Computed values

We ran rev-vdW-DF2 on N2O adsorbed on Rh(111) precovered with 9.9 O per nm² (1.01 nm² cell) (remark: this method missed its lab check on clean surfaces; the search may have missed a lower arrangement of the layer; it binds differently on the clean surface) and found that its ΔΔE_ads vs. clean surface (positive = weaker binding) is 0.38 eV.
We ran rev-vdW-DF2 on CH3OH on CH2CHCHCH2-precovered Ru(0001) (2.0 CH2CHCHCH2/nm²) (simulation cell of 1.02 nm² in the surface plane) (remark: this method missed its lab check on clean surfaces; it binds differently on the clean surface) and found that its ΔΔE_ads vs. clean surface (positive = weaker binding) is 0.19 eV.
We ran optB88-vdW//rev-vdW-DF2 on N2O on Ir(111) with 1.9 hfac nm⁻² preadsorbed (1.61 nm² cell, hfac: hexafluoroacetylacetonate) (remark: the same calculation in rev-vdW-DF2 missed its lab check on clean surfaces; the clean surface's cell may differ in width) and found that its ΔΔE_ads vs. clean surface (positive = weaker binding) is 0.12 eV.